Simulation summary

Compound  Symmetry  Theory  Formation energy from the elements [eV/atom]
Sr2MnOF5  C2/m  r2SCAN+U  -3.50